Relaxed structures from a DFT study of one N2 molecule in amorphous MgSiO3

They can include metastable forms, forms that only their symmetry keeps from distorting, and reference structures, such as a clean host or a free molecule. Many lattices were held, and may come from another functional. Learned potentials proposed many of the starting structures, and made any amorphous part.

A cell of the film with one added N2 (22 Mg, 2 N, 66 O and 22 Si atoms), relaxed in r2SCAN+rVV10:
112
Lattice="11.1061 0.2487 0.2754 0.2443 10.8023 -0.1162 0.2695 -0.1148 10.902" pbc="T T T"
O 7.745 10.43 0.094
Si 4.917 7.333 0.229
O 5.669 8.738 0.371
O 4.866 2.989 0.493
O 10.103 6.653 0.485
O 5.786 6.059 0.63
Mg 8.639 8.463 0.597
Si 3.832 1.75 0.718
O 4.61 0.379 0.792
O 9.24 1.539 0.811
O 1.369 6.719 1.004
O 9.358 4.125 1.078
Mg 3.762 9.619 1.174
Mg 7.606 2.809 1.295
O 3.707 7.564 1.311
Si 9.483 5.63 1.623
Mg 6.469 10.494 1.618
O 8.054 6.393 1.663
O 3.321 4.987 1.759
Si 2.682 6.398 1.923
Si 6.572 5.823 2.032
O 3.18 2.198 2.168
Mg 10.269 2.433 2.177
O 6.536 4.274 2.365
O 7.671 8.976 2.422
O 2.627 10.529 2.437
O 6.81 1.419 2.482
Mg 4.544 3.764 2.501
N 0.329 9.182 2.479
N 10.743 10.273 2.535
Si 2.195 1.227 3.133
O 10.169 5.661 3.065
O 5.207 9.482 3.063
O 0.654 1.781 3.154
O 6.075 6.84 3.236
Si 6.458 8.498 3.39
O 2.382 6.757 3.46
O 8.977 2.332 3.705
Si 7.487 1.719 3.898
Mg 3.558 9.972 4.244
O 4.481 4.275 4.435
Mg 0.998 7.765 4.354
O 10.026 7.943 4.418
Si 9.799 6.352 4.524
O 2.932 1.166 4.577
O 6.495 2.636 4.791
O 7.588 0.39 4.878
Mg 3.008 5.49 4.938
O 6.984 8.453 4.938
Mg 8.854 9.396 4.965
O 1.688 9.523 4.968
Mg 10.421 1.888 5.087
O 8.476 5.731 5.163
O 11.152 5.989 5.379
O 10.329 10.698 5.423
Si 5.455 3.62 5.522
O 1.87 3.905 5.506
Mg 6.663 6.474 5.471
O 4.308 8.932 5.726
Si 0.418 4.41 5.943
O 2.02 7.087 5.988
Si 0.632 10.23 5.953
O 10.318 3.611 6.142
Mg 2.434 2.13 6.167
O 0.69 1.024 6.438
O 6.373 4.64 6.382
O 4.428 6.444 6.362
Si 3.445 7.76 6.419
Si 7.522 0.677 6.54
O 4.512 2.753 6.602
Mg 8.38 4.123 6.605
Mg 6.139 9.132 6.675
O 5.862 0.56 6.788
O 8.266 2.026 6.941
O 8.11 9.975 6.966
Mg 0.578 7.183 7.416
O 6.936 7.191 7.391
O 0.613 5.015 7.5
O 9.689 7.553 7.498
Si 4.89 1.53 7.642
O 11.486 9.575 7.592
O 3.392 0.909 7.906
Mg 5.497 5.821 7.937
O 3.046 8.309 7.903
Si 8.358 6.958 8.219
Mg 9.576 9.432 8.18
O 1.967 2.883 8.348
Mg 10.567 1.56 8.352
O 8.495 5.343 8.441
O 5.367 9.434 8.524
Si 0.792 3.955 8.745
O 5.599 1.883 9.025
Si 2.307 1.41 9.066
Si 4.056 8.681 9.101
O 9.266 0.417 9.175
O 1.004 0.528 9.187
O 10.563 3.336 9.173
O 5.284 4.468 9.192
O 0.93 7.374 9.364
O 8.239 7.979 9.537
Mg 1.164 9.382 9.525
O 4.626 7.154 9.589
Mg 6.848 9.426 9.747
Si 5.88 3.243 9.945
Mg 8.994 4.145 9.906
O 1.157 4.811 10.053
O 3.139 9.356 10.233
O 7.427 3.216 10.378
O 2.952 1.698 10.496
Si 0.835 6.333 10.556
Si 9.253 0.139 10.778
O 10.473 9.623 10.839

A cell of the film with one added N2 (22 Mg, 2 N, 66 O and 22 Si atoms), relaxed in r2SCAN+rVV10:
112
Lattice="11.1061 0.2487 0.2754 0.2443 10.8023 -0.1162 0.2695 -0.1148 10.902" pbc="T T T"
Si 5.023 7.35 0.245
O 7.83 10.397 0.186
O 10.328 9.792 0.282
O 5.812 8.731 0.417
O 4.879 2.972 0.55
O 5.858 6.047 0.614
O 10.187 6.758 0.6
Mg 8.718 8.473 0.701
O 4.657 0.367 0.835
Si 3.854 1.723 0.77
O 9.278 1.57 0.865
O 9.216 4.263 0.929
O 1.523 6.672 0.975
Mg 3.843 9.604 1.228
Mg 7.689 2.872 1.322
O 3.822 7.587 1.337
N 0.81 3.423 1.387
Si 9.435 5.688 1.594
O 8.063 6.56 1.669
Mg 6.521 10.527 1.668
O 3.537 5.033 1.811
Si 2.816 6.413 1.944
Si 6.615 5.879 2.041
N 1.169 4.186 2.115
O 3.186 2.137 2.226
Mg 10.371 2.181 2.291
O 6.638 4.334 2.399
O 6.812 1.485 2.51
Mg 4.674 3.726 2.548
O 2.647 10.442 2.463
O 7.772 9.095 2.63
O 10.029 5.562 3.073
O 5.241 9.5 3.086
Si 2.233 1.117 3.204
O 6.097 6.89 3.235
O 0.679 1.593 3.317
O 2.459 6.766 3.469
Si 6.477 8.525 3.467
O 9.015 2.29 3.726
Si 7.506 1.734 3.93
O 10.105 7.928 4.274
Mg 3.58 9.891 4.278
Mg 1.034 7.686 4.399
O 4.551 4.274 4.467
Si 9.814 6.353 4.501
Mg 8.896 9.435 4.548
O 3.009 1.081 4.628
O 6.569 2.672 4.85
O 7.584 0.384 4.891
O 1.692 9.474 4.916
Mg 3.074 5.476 4.955
O 7.003 8.452 5.007
Mg 10.391 1.865 5.182
O 8.517 5.792 5.24
O 11.211 5.997 5.304
O 10.32 10.647 5.327
O 1.906 3.887 5.49
Si 5.505 3.633 5.58
Mg 6.704 6.496 5.564
O 4.35 8.907 5.77
Si 0.457 4.426 5.906
Si 0.617 10.185 5.875
O 2.085 7.052 6.025
O 10.343 3.648 6.103
Mg 2.434 2.091 6.167
O 0.662 0.979 6.421
O 6.428 4.641 6.448
O 4.498 6.422 6.408
Si 3.506 7.728 6.469
Si 7.557 0.651 6.562
O 4.535 2.774 6.635
Mg 8.435 4.143 6.629
Mg 6.195 9.143 6.737
O 5.885 0.594 6.785
O 8.378 1.973 6.938
O 8.08 10 7.097
O 0.637 5.013 7.469
Mg 0.647 7.23 7.467
O 6.978 7.204 7.474
O 9.753 7.498 7.514
O 11.485 9.541 7.505
Si 4.9 1.529 7.654
O 3.395 0.914 7.903
O 3.104 8.279 7.949
Mg 5.557 5.81 8.01
Mg 9.614 9.396 8.115
Si 8.421 6.951 8.262
Mg 10.617 1.474 8.396
O 1.967 2.875 8.383
O 8.513 5.33 8.468
O 5.416 9.465 8.581
Si 0.77 3.952 8.719
Si 2.338 1.407 9.092
O 5.574 1.853 9.061
O 10.558 3.302 9.121
Si 4.111 8.692 9.137
O 1.058 0.49 9.23
O 5.294 4.441 9.241
O 9.408 0.278 9.29
O 0.951 7.452 9.426
O 4.709 7.174 9.619
O 8.359 7.99 9.573
Mg 1.217 9.415 9.807
Mg 6.959 9.437 9.758
Mg 8.973 4.084 9.879
Si 5.88 3.202 9.984
O 1.097 4.856 10.006
O 3.211 9.346 10.294
O 7.431 3.119 10.377
O 2.997 1.68 10.522
Si 0.876 6.368 10.584
Si 9.342 0.107 10.905

A cell of the film with one added N2 (22 Mg, 2 N, 66 O and 22 Si atoms), relaxed in r2SCAN+rVV10:
112
Lattice="11.1061 0.2487 0.2754 0.2443 10.8023 -0.1162 0.2695 -0.1148 10.902" pbc="T T T"
O 7.752 10.456 0.187
O 4.872 2.704 0.348
Si 4.943 7.51 0.303
O 5.751 8.851 0.426
O 10.257 9.813 0.357
Si 3.675 1.599 0.637
O 10.076 6.673 0.571
Mg 4.77 4.574 0.725
O 5.847 6.235 0.668
Mg 8.689 8.516 0.752
O 9.217 1.609 0.863
O 1.314 6.981 0.931
O 4.495 0.326 1.038
O 9.256 4.166 1.083
Mg 7.511 2.755 1.315
O 3.092 5.07 1.262
Mg 3.643 9.605 1.284
O 3.742 7.609 1.405
O 2.477 1.931 1.675
Si 9.47 5.637 1.685
Mg 6.421 10.517 1.694
Si 2.587 6.457 1.787
O 8.101 6.501 1.853
O 6.454 4.352 2.095
Si 6.613 5.925 2.115
Mg 10.171 2.543 2.241
O 2.305 10.27 2.433
O 6.795 1.424 2.557
O 7.673 9.088 2.655
Si 1.886 1.024 2.952
N 4.357 2.85 3.135
O 10.151 5.503 3.131
O 5.138 9.498 3.133
O 0.405 1.638 3.2
O 6.002 6.931 3.217
N 3.703 3.711 3.395
O 2.306 6.571 3.356
Si 6.377 8.537 3.525
O 8.898 2.45 3.749
Si 7.434 1.806 3.962
Mg 3.437 9.932 4.236
O 2.779 1.104 4.325
O 10.027 7.887 4.251
Mg 1.007 7.608 4.379
Mg 8.849 9.439 4.426
Si 9.755 6.321 4.542
Mg 3.066 5.411 4.801
O 7.58 0.43 4.888
O 6.55 2.824 4.866
O 5.007 5.044 4.941
O 1.605 9.4 4.893
O 6.934 8.425 5.049
Mg 10.272 1.869 5.121
O 8.43 5.737 5.227
O 10.235 10.623 5.26
O 11.139 6.051 5.42
O 1.871 3.91 5.451
Si 5.626 3.818 5.738
Mg 6.562 6.436 5.707
O 4.247 8.989 5.746
Si 0.525 10.156 5.805
Mg 2.301 2.042 5.923
Si 0.445 4.444 5.947
O 2.228 6.962 5.976
O 10.345 3.645 6.156
O 0.581 0.959 6.326
O 4.461 2.833 6.429
Si 3.53 7.783 6.535
O 5.813 0.554 6.582
Si 7.517 0.618 6.558
Mg 8.488 4.108 6.77
O 4.72 6.75 6.849
Mg 6.107 9.084 6.756
O 6.538 4.482 6.901
O 8.391 1.906 6.969
O 7.965 10.007 7.204
Si 4.8 1.521 7.352
Mg 0.672 7.251 7.425
O 11.402 9.528 7.432
O 3.283 0.927 7.547
O 0.655 5.016 7.503
O 7.082 7.16 7.613
O 9.78 7.466 7.595
O 2.954 8.381 7.961
Mg 9.579 9.379 8.121
Mg 10.532 1.463 8.325
Mg 5.669 5.837 8.277
O 1.972 2.897 8.359
Si 8.496 6.922 8.405
O 5.33 9.469 8.597
O 5.579 1.861 8.708
Si 0.783 3.951 8.749
O 8.608 5.317 8.691
Si 2.309 1.349 8.849
O 1.032 0.457 9.095
Si 4.007 8.71 9.143
O 10.591 3.268 9.156
O 9.414 0.25 9.316
O 0.804 7.485 9.38
O 5.381 4.43 9.584
O 4.628 7.204 9.692
O 8.387 8.002 9.684
Mg 6.953 9.439 9.711
Si 5.954 2.959 9.81
Mg 1.133 9.437 9.851
Mg 9.037 3.974 10.006
O 1.08 4.88 10.042
O 3.261 1.438 10.096
O 7.479 2.896 10.275
O 3.124 9.325 10.333
Si 0.751 6.409 10.54
Si 9.288 0.13 10.933

A cell of the film with one added N2 (22 Mg, 2 N, 66 O and 22 Si atoms), relaxed in r2SCAN+rVV10:
112
Lattice="10.9945 -0.0301 -0.0708 -0.03 10.5955 -0.1813 -0.0711 -0.1812 11.2351" pbc="T T T"
O 2.788 8.188 -0.071
Mg 2.59 1.453 0.088
Si 1.139 4.557 0.216
O 4.013 -0.016 0.256
O 4.269 3.899 0.421
Mg 6.802 1.395 0.504
Si 9.415 3.503 0.608
O 8.246 4.59 0.907
Si 3.431 9.329 0.922
O 10.329 9.521 0.964
O 10.858 4.071 1.083
O 9.044 2.011 1.206
O 2.073 5.448 1.278
O 8.293 7.189 1.255
O 6.921 10.289 1.338
Mg 4.157 5.773 1.588
O 6.062 5.73 1.697
O 4.71 8.68 1.733
Si 7.666 5.882 1.848
O 3.148 2.046 1.897
Si 4.397 3.067 1.87
Mg 8.569 8.978 1.926
O 5.875 2.392 2.017
O 2.357 9.881 2.018
Si 5.915 9.606 2.388
Mg 0.481 10.177 2.521
Si 9.499 1.53 2.809
Si 1.713 6.006 2.823
O 0.517 7.107 2.776
O 0.121 1.562 2.894
O 4.167 4.242 2.928
O 9.042 0.046 3.244
Mg 3.384 0.626 3.222
O 3.132 6.749 3.238
O 7.858 5.438 3.433
O 6.833 8.769 3.398
Mg 5.887 4.806 3.546
O 5.262 0.166 3.569
O 8.657 2.61 3.638
Mg 6.778 1.68 3.727
Mg 1.185 2.876 3.831
O 1.369 4.781 3.758
O 9.165 7.949 3.827
Si 10.727 7.647 4.033
O 0.395 9.228 4.31
O 5.436 6.387 4.539
Mg 7.287 7.159 4.494
O 2.489 1.641 4.589
O 6.309 3.327 4.822
Si 3.942 6.957 4.758
Mg 8.436 9.667 4.792
Mg 8.445 4.098 4.865
O 4.023 8.495 5.231
Mg 5.495 9.885 5.25
O 0.017 6.696 5.352
O 7.377 0.712 5.493
O 0.398 3.364 5.67
Mg 1.272 5.192 5.739
O 3.098 6.072 5.84
O 7.028 8.634 5.923
Si 0.186 9.78 5.929
O 10.863 0.771 5.968
Si 3.174 1.68 6.035
O 8.087 5.94 6.13
O 3.969 3.124 6.229
O 4.117 0.446 6.273
Si 5.581 3.288 6.264
O 9.777 9.053 6.257
O 8.609 3 6.552
Si 0.419 2.16 6.733
Mg 9.735 7.13 6.706
Si 7.715 1.657 6.785
O 1.453 9.426 6.75
O 5.719 4.775 6.897
Mg 3.335 9.351 6.953
O 2.015 1.855 7.196
O 6.231 2.207 7.261
Si 7.027 5.661 7.341
Mg 3.766 5.28 7.5
Si 6.574 8.527 7.469
O 5.324 9.473 7.735
O 6.191 6.974 7.777
O 1.833 4.68 7.853
O 10.517 5.8 7.919
O 8.342 0.821 8.024
O 10.856 2.526 8.127
Mg 9.477 3.987 8.133
O 7.845 8.852 8.459
O 7.811 4.98 8.556
Si 0.96 5.754 8.721
Mg 2.419 3.024 8.823
O 2.008 7.01 8.756
O 3.007 9.429 8.948
O 4.171 4.235 9.107
Si 7.998 10.363 9.052
Mg 4.722 -0.141 9.613
Si 2.067 8.373 9.67
Mg 10.525 1.666 9.802
O 3.841 1.795 9.776
O 0.479 8.704 9.921
O 9.459 -0.146 10.059
O 6.734 0.177 10.067
Si 4.7 3.148 10.168
O 9.277 3.185 10.223
Mg 7.398 4.37 10.293
O 0.634 5.394 10.276
O 6.26 2.858 10.415
N 6.232 6.501 10.489
N 5.759 7.507 10.469
O 1.62 3.071 10.688
Si 10.72 9.802 10.743
O 0.707 0.558 10.976

A cell of the film with one added N2 (22 Mg, 2 N, 66 O and 22 Si atoms), relaxed in r2SCAN+rVV10:
112
Lattice="10.9945 -0.0301 -0.0708 -0.03 10.5955 -0.1813 -0.0711 -0.1812 11.2351" pbc="T T T"
O 2.582 8.353 -0.001
Mg 2.611 1.54 0.096
O 4.203 3.729 0.226
Si 1.135 4.528 0.195
O 4.039 0.046 0.353
Mg 6.716 1.387 0.536
Si 9.47 3.392 0.623
O 8.357 4.535 0.902
Si 3.369 9.396 0.966
O 10.341 9.566 1
O 10.924 3.91 1.093
O 9.016 1.941 1.242
O 2.003 5.459 1.228
O 8.518 7.167 1.252
O 6.885 10.307 1.359
O 6.255 5.739 1.539
O 4.676 8.632 1.716
Si 4.314 3.25 1.778
Si 7.837 5.873 1.802
O 3.035 2.242 1.956
Mg 4.576 6.498 2.033
Mg 8.595 8.957 1.955
O 5.76 2.482 2.068
O 2.393 9.963 2.121
Si 5.91 9.582 2.395
Mg 0.507 10.187 2.573
O 4.193 4.539 2.704
Si 9.463 1.485 2.848
Si 1.723 5.99 2.767
O 0.466 7.043 2.768
O 0.079 1.537 2.94
Mg 3.456 0.768 3.166
O 9.002 0.007 3.298
O 3.019 6.897 3.29
O 6.834 8.674 3.318
Mg 5.981 4.711 3.382
O 7.921 5.42 3.408
O 5.265 0.123 3.589
O 8.597 2.571 3.649
Mg 6.733 1.681 3.744
Mg 1.242 2.87 3.722
O 1.46 4.772 3.744
O 9.162 7.922 3.893
Si 10.731 7.602 4.038
O 5.37 6.424 4.228
O 0.403 9.183 4.321
Mg 7.293 7.123 4.476
O 2.489 1.619 4.571
O 6.29 3.365 4.8
Si 3.921 6.97 4.762
Mg 8.472 4.087 4.858
Mg 8.452 9.653 4.85
O 4.088 8.467 5.316
Mg 5.501 9.91 5.327
O 0.041 6.664 5.365
O 7.32 0.694 5.534
O 0.388 3.355 5.607
Mg 1.311 5.162 5.709
O 10.86 0.747 5.936
O 3.151 6.049 5.853
O 7.022 8.592 5.924
Si 0.201 9.76 5.931
Si 3.175 1.683 6.01
O 3.948 3.143 6.14
Si 5.544 3.363 6.235
O 8.077 5.921 6.152
O 4.118 0.46 6.301
O 9.796 9.043 6.287
O 8.599 2.99 6.525
Si 0.406 2.154 6.671
Mg 9.732 7.114 6.69
Si 7.666 1.684 6.796
O 5.69 4.873 6.836
O 1.472 9.435 6.759
Mg 3.348 9.363 6.986
O 2.001 1.863 7.149
O 6.2 2.294 7.243
Si 7.035 5.651 7.384
Si 6.623 8.533 7.499
Mg 3.758 5.337 7.566
O 5.35 9.463 7.742
O 1.823 4.72 7.867
O 10.455 5.771 7.914
O 6.304 6.991 7.906
O 8.274 0.891 8.066
O 10.85 2.521 8.07
Mg 9.464 3.955 8.101
O 7.904 8.92 8.442
O 7.76 4.882 8.584
Si 0.887 5.745 8.735
Mg 2.415 3.005 8.75
O 1.89 7.032 8.82
O 4.214 4.012 8.914
O 3.016 9.38 8.982
Si 7.995 10.412 9.088
Mg 4.688 10.408 9.451
O 3.821 1.651 9.674
Si 1.955 8.425 9.683
Mg 10.654 1.702 9.784
N 4.434 6.408 9.837
O 0.371 8.781 9.861
Si 4.714 2.983 10.041
O 9.451 -0.05 10.097
O 6.709 0.119 10.116
O 9.3 3.093 10.235
Mg 7.479 4.173 10.308
O 0.528 5.337 10.268
O 6.267 2.734 10.376
O 1.589 3.058 10.592
Si 10.691 9.859 10.772
N 4.392 6.385 10.948
O 0.747 0.565 11.014

A cell of the film with one added N2 (22 Mg, 2 N, 66 O and 22 Si atoms), relaxed in r2SCAN+rVV10:
112
Lattice="10.9945 -0.0301 -0.0708 -0.03 10.5955 -0.1813 -0.0711 -0.1812 11.2351" pbc="T T T"
O 3.002 8.249 0.016
Mg 2.691 1.621 0.127
Si 1.064 4.552 0.122
O 4.117 0.132 0.35
O 4.021 3.271 0.275
Mg 6.806 1.473 0.571
Si 9.387 3.395 0.56
O 8.336 4.618 0.768
O 10.396 9.572 0.937
O 10.848 3.946 1.01
O 6.271 5.947 0.966
Si 3.533 9.443 0.978
O 1.985 5.416 1.171
O 8.898 2.016 1.33
O 6.941 10.371 1.429
O 8.554 7.228 1.454
Si 7.756 5.907 1.704
O 4.808 8.68 1.779
Mg 8.617 9.112 1.768
Si 4.307 3.159 1.861
Mg 4.666 6.564 1.974
O 2.441 9.936 2.067
O 5.768 2.463 2.153
O 3.013 2.239 2.253
O 4.3 4.624 2.494
Si 6.009 9.613 2.486
Mg 0.512 10.239 2.519
Si 1.738 5.944 2.716
O 0.443 6.956 2.752
Si 9.445 1.51 2.896
O 0.06 1.606 2.901
O 3.016 6.894 3.235
O 9.093 -0.027 3.289
Mg 3.44 0.64 3.321
O 7.625 5.345 3.261
O 6.981 8.725 3.391
Mg 5.808 4.67 3.613
O 5.284 0.099 3.659
Mg 1.37 2.796 3.72
O 1.579 4.72 3.71
Mg 6.671 1.651 3.804
O 8.528 2.501 3.771
O 5.344 6.505 4.096
Si 10.827 7.54 4.066
O 0.354 9.186 4.225
O 9.227 7.625 4.268
Mg 7.285 7.061 4.501
O 2.404 1.412 4.692
Si 3.902 7.003 4.711
Mg 8.418 9.561 4.796
O 6.094 3.275 4.912
Mg 8.237 4.031 4.921
O 4.059 8.489 5.285
O 0.398 6.782 5.42
Mg 5.506 9.867 5.434
O 7.202 0.551 5.537
O 0.662 3.293 5.614
Mg 1.502 5.127 5.686
O 10.872 0.817 5.755
Si 0.194 9.851 5.82
O 3.286 6.038 5.855
O 7.034 8.472 5.985
Si 3.066 1.551 6.134
N 9.952 4.813 6.075
O 7.708 5.779 6.086
O 3.776 3.05 6.271
O 9.772 9.251 6.258
O 4.106 0.406 6.377
Si 5.372 3.251 6.373
O 8.317 2.858 6.548
Mg 9.862 7.364 6.57
O 1.47 9.527 6.649
Si 0.404 2.117 6.669
Si 7.481 1.514 6.809
O 5.509 4.736 7.008
Mg 3.312 9.341 6.988
N 10.001 4.758 7.194
O 1.923 1.744 7.308
O 6.025 2.116 7.318
Si 6.867 5.561 7.447
Si 6.612 8.447 7.548
O 5.409 9.477 7.723
O 1.722 4.828 7.827
Mg 3.702 5.613 7.773
O 10.663 2.387 7.996
O 6.126 6.928 7.972
O 8.208 0.818 8.075
O 10.757 6.739 8.089
Mg 8.905 3.296 8.412
O 7.88 8.818 8.514
Mg 2.448 3.136 8.683
O 7.604 4.852 8.695
Si 0.973 5.977 8.756
O 2.356 6.918 8.959
O 3.131 9.414 8.973
Si 8.076 10.328 9.117
O 4.137 4.265 9.194
O 3.891 1.71 9.448
Mg 4.807 -0.104 9.569
Mg 10.906 1.743 9.799
Si 2.263 8.355 9.768
O 9.579 10.396 9.805
Si 4.687 3.002 10.047
O 0.687 8.666 10.017
O 6.831 0.141 10.183
O 9.337 2.839 10.245
O 0.518 5.395 10.208
O 6.246 2.908 10.439
O 1.512 3.06 10.507
Mg 6.88 4.752 10.545
Si 10.852 9.799 10.719
O 0.877 0.528 11.014

A cell of the film with one added N2 (22 Mg, 2 N, 66 O and 22 Si atoms), relaxed in r2SCAN+rVV10:
112
Lattice="10.9945 -0.0301 -0.0708 -0.03 10.5955 -0.1813 -0.0711 -0.1812 11.2351" pbc="T T T"
O 2.97 8.307 0.032
Mg 2.714 1.652 0.075
Si 1.112 4.582 0.117
O 4.105 3.392 0.226
O 4.112 0.164 0.356
Mg 6.845 1.435 0.537
Si 9.383 3.411 0.555
O 8.302 4.601 0.743
O 6.234 5.973 0.866
O 10.86 3.97 0.971
Si 3.527 9.48 0.998
O 10.427 9.573 0.968
O 2.045 5.326 1.246
O 8.533 7.23 1.185
O 8.927 2.016 1.32
O 6.983 10.38 1.43
Si 7.724 5.958 1.602
Si 4.406 3.195 1.809
O 4.803 8.689 1.752
Mg 8.682 8.992 1.889
O 5.824 2.414 2.043
Mg 4.725 6.541 2.017
O 2.469 9.991 2.116
O 3.059 2.298 2.156
Si 6.002 9.631 2.438
O 4.441 4.608 2.545
Mg 0.535 10.188 2.563
Si 1.769 5.914 2.759
O 0.472 6.907 2.755
Si 9.483 1.488 2.851
O 0.102 1.585 2.869
O 7.602 5.502 3.169
O 9.121 -0.021 3.293
Mg 3.466 0.743 3.323
O 3.049 6.857 3.252
Mg 1.461 2.829 3.447
O 6.914 8.714 3.362
O 5.273 0.116 3.613
Mg 6.695 1.661 3.742
Mg 5.936 4.652 3.74
O 8.612 2.513 3.755
O 1.565 4.71 3.791
O 9.166 7.83 3.855
Si 10.724 7.493 4.007
O 5.354 6.478 4.215
O 0.434 9.063 4.268
Mg 7.308 7.082 4.463
O 2.438 1.672 4.652
Si 3.893 6.994 4.749
Mg 8.381 9.566 4.75
O 5.805 3.053 4.818
Mg 9.283 3.673 5.115
O 4.006 8.494 5.296
O -0.03 6.553 5.351
Mg 5.44 9.876 5.35
O 7.175 0.528 5.483
O 0.222 3.295 5.633
O 10.881 0.702 5.716
Mg 1.372 5.144 5.752
Si 0.174 9.726 5.835
O 3.19 6.064 5.874
O 6.937 8.517 5.924
Si 3.028 1.655 6.127
O 9.724 9.114 6.179
O 4.011 0.444 6.296
Si 5.354 3.235 6.344
O 7.963 6.106 6.299
O 8.283 2.796 6.52
O 3.74 3.111 6.515
Si 0.263 2.031 6.67
Mg 9.693 7.262 6.724
O 1.416 9.447 6.73
Si 7.422 1.461 6.763
O 5.665 4.771 6.765
N 9.816 4.701 6.926
Mg 3.282 9.383 6.997
O 1.821 1.824 7.241
O 6.011 2.114 7.315
Si 6.912 5.621 7.428
Si 6.523 8.449 7.486
Mg 3.804 5.701 7.749
O 5.348 9.508 7.696
O 1.755 4.867 7.844
O 5.999 6.924 7.917
O 10.502 2.196 7.991
N 10.03 4.764 8.023
O 8.128 0.794 8.072
O -0.065 6.908 8.158
O 7.823 8.775 8.439
Mg 8.63 3.016 8.5
Mg 2.555 3.186 8.595
O 7.513 4.816 8.685
Si 1.087 6.059 8.782
O 2.474 6.986 8.958
O 3.103 9.514 8.989
O 4.286 4.29 9.101
Si 8.043 10.258 9.105
O 3.89 1.746 9.441
Mg 4.803 -0.092 9.582
Si 2.271 8.422 9.773
O 9.524 10.316 9.814
Mg -0.035 1.842 9.871
Si 4.751 3.019 9.999
O 0.695 8.702 10.022
O 6.798 0.08 10.167
O 9.343 2.81 10.257
O 0.672 5.525 10.268
O 6.314 2.858 10.356
O 1.546 3.11 10.455
Mg 6.83 4.763 10.519
Si 10.835 9.812 10.733
O 0.846 0.562 11.011

A cell of the film with one added N2 (22 Mg, 2 N, 66 O and 22 Si atoms), relaxed in r2SCAN+rVV10:
112
Lattice="10.9693 -0.3859 0.3161 -0.3975 10.651 0.1756 0.3223 0.1796 11.1944" pbc="T T T"
Mg 7.62 1.544 0.292
O 1.813 10.026 0.433
Mg 0.724 8.465 0.551
O 9.319 5.905 0.732
Mg 5.047 6.858 0.679
O 1.025 1.901 0.88
O 1.359 6.662 0.887
O 9.355 0.825 1.054
O 3.913 8.477 1.068
O 8.041 3.613 1.253
Si 1.631 3.43 1.352
Mg 4.44 2.068 1.48
O 6.947 8.634 1.52
O 6.327 1.562 1.757
Mg 1.67 0.252 2.019
O 10.319 8.855 1.969
O 3.056 3.41 2.112
Mg 8.63 9.763 2.219
Mg 10.486 5.339 2.332
O 0.551 4.075 2.378
O 3.458 0.737 2.576
O 4.672 6.417 2.634
Si 7.757 3.806 2.893
Mg 3.08 7.839 2.855
O 1.427 9.012 2.991
O 6.287 4.447 3.094
Si -0.136 8.653 3.138
Si 6.795 1.064 3.205
Mg 6.125 8.67 3.28
O 0.402 1.269 3.522
O 8.864 4.743 3.521
O 7.226 10.352 3.467
O 10.346 6.766 3.619
O 7.771 2.343 3.711
Mg 3.307 4.731 3.705
O 4.303 9.18 3.718
Si 4.186 0.037 3.816
Si 5.716 5.851 3.767
Mg 0.725 3.112 4.09
O 2.322 6.395 4.106
O 6.861 6.964 4.053
O 5.505 0.968 4.177
O 9.798 9.217 4.322
Mg 8.696 6.457 4.622
Si 10.606 -0.048 4.89
O 2.494 3.411 4.909
O 4.848 5.383 5.041
O 3.258 0.042 5.144
Si 1.656 6.789 5.51
O 0.72 8.052 5.498
Mg 8.464 2.109 5.57
O 10.156 3.069 5.601
O 9.245 0.371 5.655
O 0.272 10.594 5.939
N 5.609 9.393 5.95
O 0.689 5.464 6.06
Si 2.176 0.238 6.293
O 8.716 7.696 6.306
O 4.666 2.575 6.353
Si 3.089 3.023 6.369
Si 10.285 4.257 6.643
O 8.932 5.198 6.613
N 4.695 9.324 6.578
O 2.187 1.744 6.85
O 2.677 6.852 6.824
Mg 8.377 9.501 6.947
O 7.226 2.153 7.003
Mg 4.522 5.625 6.99
Mg 0.136 8.801 7.14
O 3.037 4.25 7.402
Si 5.813 2.779 7.492
Si 8.853 6.623 7.501
O 1.879 9.79 7.669
Mg 1.611 5.372 7.886
O 5.733 4.283 8.105
O 5.076 7.285 8.119
Mg 3.31 8.302 8.103
O 10.517 3.686 8.174
O 6.896 9.421 8.195
O 10.256 6.735 8.284
O 9.76 9.591 8.379
O 7.596 6.813 8.499
Mg 7.32 0.746 8.72
O 5.547 1.656 8.723
Si 6.417 7.945 8.721
O 3.004 1.7 9.497
O 8.5 2.174 9.535
Si 9.653 3.27 9.518
O 1.57 6.312 9.538
Mg 1.852 10.598 9.566
O 3.518 9.331 9.722
O 0.333 8.803 9.897
Si 10.099 9.481 9.935
Si 4.484 1.802 9.996
O 9.021 4.701 9.985
Mg 5.44 4.787 10.051
Mg 10.635 6.488 10.182
O 11.234 0.229 10.299
O 6.312 8.154 10.363
O 7.395 0.067 10.576
O 10.769 2.817 10.607
O 4.031 6.07 10.736
O 8.853 8.922 10.766
O 4.994 3.083 10.851
Si 2.42 5.967 10.899
O 4.829 0.609 11.109
O 2.049 4.404 11.162
Si 7.297 9.215 11.166
O 6.861 5.639 11.271
Si 3.687 9.783 11.27
Si 10.991 1.431 11.418
Si 8.384 5.166 11.454
